First-principles data

Calculations on a two-dimensional crystal of HfPt2S6 [P-31m] (1 layer thick) with SevenNet-0+D3(BJ) (machine-learned potential) yield an energy of cleavage of 0.57 J m⁻².
Calculations on a two-dimensional crystal of beta-molybdenum ditelluride (2-layer stack) with DFT-LDA yield an energy of cleavage of 0.25 J m⁻².